Crystal & Symmetry & Method & Remark & Result \\
\hline
Sc3Ge2 & P4/mbm & r²SCAN & - & elongation ratio of the Wulff shape 1.05; flatness of the Wulff construction 1; fraction of the Wulff shape covered by the predominant {hkl} family 38 %; mean surface energy of the equilibrium morphology 1.337 J/m²; formation energy at a particle size of 5 nm -0.631 eV per atom; sphericity of the Wulff shape 0.96 \\
orthorhombic yttrium chromite & - & r²SCAN & - & elongation ratio of the Wulff shape 1.01; flatness of the Wulff construction 1.037; mean surface energy of the equilibrium morphology 1.74 J/m²; formation energy at a particle size of 5 nm -3.056 eV per atom \\
ZnHf6N3 & P21/m & r2SCAN+rVV10 & - & elongation ratio of the Wulff shape 1.05; flatness of the Wulff construction 1.13; fraction of the Wulff shape covered by the predominant {hkl} family 17.3 %; mean surface energy of the equilibrium morphology 2.23 J/m²; formation energy at a particle size of 5 nm -0.986 eV per atom; sphericity of the Wulff shape 0.94 \\
Sc5HfN5 & C2/m & r²SCAN & - & elongation ratio of the Wulff shape 1.03; flatness of the Wulff construction 1.04; fraction of the Wulff shape covered by the predominant {hkl} family 35 %; mean surface energy of the equilibrium morphology 1.428 J/m²; formation energy at a particle size of 5 nm -1.805 eV per atom; sphericity of the Wulff shape 0.81 \\
rubidium tetracyanoplatinate (Rb2Pt(CN)4) & Imma & r2SCAN+rVV10 & - & elongation ratio of the Wulff shape 1.2; flatness of the Wulff construction 1.638; fraction of the Wulff shape covered by the predominant {hkl} family 41 %; mean surface energy of the equilibrium morphology 0.27 J/m²; formation energy at a particle size of 5 nm -0.217 eV per atom; sphericity of the Wulff shape 0.86 \\
Mg3Cd2In6 & P-1 & r2SCAN+rVV10 & - & elongation ratio of the Wulff shape 1.04; flatness of the Wulff construction 1.05; fraction of the Wulff shape covered by the predominant {hkl} family 23 %; mean surface energy of the equilibrium morphology 0.61 J/m²; formation energy at a particle size of 5 nm 0.067 eV per atom; sphericity of the Wulff shape 0.92 \\
RbC4O4N3H2 & P21/c & r²SCAN & - & elongation ratio of the Wulff shape 1.24; flatness of the Wulff construction 2.74; fraction of the Wulff shape covered by the predominant {hkl} family 45 %; mean surface energy of the equilibrium morphology 0.13 J/m²; formation energy at a particle size of 5 nm -0.696 eV per atom \\
CuCdIn4 & P4/mcc & r2SCAN+rVV10 & - & elongation ratio of the Wulff shape 1; flatness of the Wulff construction 1.02; fraction of the Wulff shape covered by the predominant {hkl} family 26 %; mean surface energy of the equilibrium morphology 0.698 J/m²; formation energy at a particle size of 5 nm 0.115 eV per atom; sphericity of the Wulff shape 0.96 \\
YZrIn6 & P4/mmm & r²SCAN & - & elongation ratio of the Wulff shape 1; flatness of the Wulff construction 1.01; mean surface energy of the equilibrium morphology 0.64 J/m²; formation energy at a particle size of 5 nm -0.286 eV per atom; sphericity of the Wulff shape 0.89 \\
ordered Sn0.5Ge0.5O2 & Cmmm & r²SCAN & - & elongation ratio of the Wulff shape 1.17; flatness of the Wulff construction 1.03; fraction of the Wulff shape covered by the predominant {hkl} family 19 %; mean surface energy of the equilibrium morphology 1.42 J/m²; formation energy at a particle size of 5 nm -1.675 eV per atom; sphericity of the Wulff shape 0.96 \\
Zr2N & P42/mnm & r²SCAN & - & elongation ratio of the Wulff shape 1.05; flatness of the Wulff construction 1; fraction of the Wulff shape covered by the predominant {hkl} family 43 %; mean surface energy of the equilibrium morphology 2.074 J/m²; formation energy at a particle size of 5 nm -1.118 eV per atom; sphericity of the Wulff shape 0.95 \\
Sc4GaTe & Pnma & r2SCAN+rVV10 & - & elongation ratio of the Wulff shape 1.15; flatness of the Wulff construction 1.15; fraction of the Wulff shape covered by the predominant {hkl} family 32 %; mean surface energy of the equilibrium morphology 1.21 J/m²; formation energy at a particle size of 5 nm -0.539 eV per atom; sphericity of the Wulff shape 0.95 \\
β-GaAlO3 & - & r2SCAN+rVV10 & - & elongation ratio of the Wulff shape 1.28; flatness of the Wulff construction 1.502; fraction of the Wulff shape covered by the predominant {hkl} family 42 %; mean surface energy of the equilibrium morphology 1.16 J/m²; formation energy at a particle size of 5 nm -2.621 eV per atom; sphericity of the Wulff shape 0.82 \\
Ca4Ir3O10 & P21/c & r²SCAN & - & elongation ratio of the Wulff shape 1.02; flatness of the Wulff construction 1.17; mean surface energy of the equilibrium morphology 0.981 J/m²; formation energy at a particle size of 5 nm -1.845 eV per atom; sphericity of the Wulff shape 0.94 \\
CuIn2Se4 & I-4 & r2SCAN+rVV10 & with most of the surface rearranged & elongation ratio of the Wulff shape 1.14; flatness of the Wulff construction 1; fraction of the Wulff shape covered by the predominant {hkl} family 22 %; mean surface energy of the equilibrium morphology 0.50 J/m²; formation energy at a particle size of 5 nm -0.398 eV per atom; sphericity of the Wulff shape 0.97 \\
Ti3Si2 & P4/mbm & r²SCAN & - & elongation ratio of the Wulff shape 1; flatness of the Wulff construction 1.04; mean surface energy of the equilibrium morphology 2.207 J/m²; formation energy at a particle size of 5 nm -0.534 eV per atom; sphericity of the Wulff shape 0.96 \\
Ba2O(OH)2 & C2/m & r²SCAN & - & elongation ratio of the Wulff shape 1.04; flatness of the Wulff construction 1.2; fraction of the Wulff shape covered by the predominant {hkl} family 28 %; mean surface energy of the equilibrium morphology 0.42 J/m²; formation energy at a particle size of 5 nm -2.101 eV per atom; sphericity of the Wulff shape 0.91 \\
CaRh6Si4 & P-6m2 & r²SCAN & - & elongation ratio of the Wulff shape 1; flatness of the Wulff construction 1.076; fraction of the Wulff shape covered by the predominant {hkl} family 44 %; mean surface energy of the equilibrium morphology 1.96 J/m²; formation energy at a particle size of 5 nm -0.740 eV per atom; sphericity of the Wulff shape 0.96 \\
Ti3O & P312 & r²SCAN & - & elongation ratio of the Wulff shape 1; flatness of the Wulff construction 1.07; fraction of the Wulff shape covered by the predominant {hkl} family 50 %; mean surface energy of the equilibrium morphology 2.083 J/m²; formation energy at a particle size of 5 nm -1.294 eV per atom; sphericity of the Wulff shape 0.93 \\
MgBeSn2As4 & I-4 & r2SCAN+rVV10 & - & elongation ratio of the Wulff shape 1.06; flatness of the Wulff construction 1; fraction of the Wulff shape covered by the predominant {hkl} family 34 %; mean surface energy of the equilibrium morphology 0.88 J/m²; formation energy at a particle size of 5 nm -0.138 eV per atom; sphericity of the Wulff shape 0.96 \\
Zr2NiGa3 & Cm & r²SCAN & - & elongation ratio of the Wulff shape 1.01; flatness of the Wulff construction 1.09; fraction of the Wulff shape covered by the predominant {hkl} family 25 %; mean surface energy of the equilibrium morphology 1.681 J/m²; formation energy at a particle size of 5 nm -0.433 eV per atom; sphericity of the Wulff shape 0.95 \\
Hf3Cu2Ge3 & Cmcm & r²SCAN & - & elongation ratio of the Wulff shape 1.01; flatness of the Wulff construction 1.083; fraction of the Wulff shape covered by the predominant {hkl} family 33 %; mean surface energy of the equilibrium morphology 1.61 J/m²; formation energy at a particle size of 5 nm -0.347 eV per atom; sphericity of the Wulff shape 0.93 \\
TiAsTe & Immm & r2SCAN+rVV10 & - & elongation ratio of the Wulff shape 1.18; flatness of the Wulff construction 1.69; fraction of the Wulff shape covered by the predominant {hkl} family 58 %; mean surface energy of the equilibrium morphology 0.777 J/m²; formation energy at a particle size of 5 nm -0.655 eV per atom; sphericity of the Wulff shape 0.84 \\
Y4CN & Imma & r²SCAN & - & elongation ratio of the Wulff shape 1.03; flatness of the Wulff construction 1.062; mean surface energy of the equilibrium morphology 1.02 J/m²; formation energy at a particle size of 5 nm -0.627 eV per atom \\